We ran r2SCAN+D3(BJ) on CaYC$_4$ (space group Cmmm) (+3% [001] uniaxial strain) and found that its atomic volume is 14.7 Å³/atom.

When Hg$_3$S$_2$Se (space group Cmc2$_1$) is calculated with SevenNet-l3i5 (machine-learned potential), the heat of formation is -0.16 eV per atom.